Calculated properties

r2SCAN run on monoclinic NaLuMgMoO6 (space group P21) finished: energy of formation = -2.8 eV/atom
HSE06 run on orthorhombic Ca2Si (space group Pnma) finished: calculated least direct gap = 0.74 eV, density = 2.16 g/cm³, energy above competing phases = -37 meV/atom; vs lab value: band gap = 0.9 eV (298 K), density = 2.12 g/cm³ (X-ray density)
r2SCAN, with HSE06's ε∞ run on triclinic K4MnO4 (space group P-1) finished: static permittivity = 8
r2SCAN+rVV10 run on orthorhombic ThSe2 (space group Pnma) finished: net moment = 0.0 μB/atom
r2SCAN run on orthorhombic YRhO3 (space group Pnma) finished: energy of formation = -2.4 eV/atom
r2SCAN run on orthorhombic NdRhCu (space group Imma), (0 1 3) facet finished: surface energy = 1.3 J/m2
HSE06 run on tetragonal ordered Hg0.5Cd0.5Te (space group P-4m2) finished: calculated band gap = 0.7 eV
r2SCAN run on orthorhombic ZnSnSbP (space group I212121) finished: volume = 27 Å³/atom
TASK run on monoclinic Sr2P2S6 (space group P21/c) finished: calculated excess of the least direct gap over the band gap in TASK = 0.00 eV
r2SCAN run on orthorhombic Lu3SbO7 (space group Cmcm) finished: calculated band gap = 3.5 eV
r2SCAN with independent particles and HSE06's gap, at 589 nm run on orthorhombic RaTiO3 (space group Amm2) finished: birefringence at 589 nm, if that lies below the direct gap = 0.110, refractive index at 589 nm, if that lies below the direct gap = 2.22
r2SCAN run on orthorhombic Ti3GeO8 (space group Cmmm) finished: density = 4.70 g/cm³, energy above competing phases = 32 meV/atom, cohesive energy = 6.31 eV/atom
an independent-particle absorption spectrum (r2SCAN+D4, shifted to HSE06's gap) run on β′-As2Te3 finished: calculated height of the onset of absorption above the band gap = 0.12 eV, birefringence at 589 nm = 1.681, refractive index at 589 nm = 5.84; vs lab value: As2Te3 (phase not stated): refractive index = 3.8 (film, wavelength 1-8 um)
r2SCAN run on orthorhombic Ba(BF4)F (space group Pmn21) finished: volume = 14 Å³/atom
r2SCAN run on orthorhombic ordered Mg0.8Hg0.2S (space group Cmc21) finished: electronic permittivity by r2SCAN = 4.36
r2SCAN run on triclinic BaY2Si2O7F2 (space group P-1) finished: shear modulus = 54 GPa, Young's modulus = 135 GPa
r2SCAN run on tetragonal Ba2AgTeO6 (space group I4/m), (1 2 3) facet (remark: may be polar) finished: surface energy = 0.9 J/m2
r2SCAN run on tetragonal NiSb2O4 (space group P42/mbc) finished: lowest optical vibration = 52 cm⁻¹
r2SCAN run on hexagonal HfMnGe (space group P-62m) finished: energy of formation = -0.6 eV/atom
r2SCAN+rVV10 run on Li2HgTl (space group P4/mmm) finished: shear modulus = 19 GPa, Young's modulus = 50 GPa
r2SCAN run on trigonal Sr5Nb4O15 (space group P-3c1), (10-16) facet finished: surface energy = 1.0 J/m2
r2SCAN run on orthorhombic W3B2 (space group Cmmm), (0 1 0) facet finished: surface energy = 3.0 J/m2
HSE06 run on Zn2TeS (space group P-4m2) finished: calculated band gap = 1.9 eV; vs lab value: ZnS0.5Te0.5 (alloy): band gap = 2.36 eV
PBEsol run on perovskite LaLuO3, temperature: 300 finished: lattice thermal conductivity along c at 300 K by the Boltzmann equation in PBEsol = 2.15 W/(m K)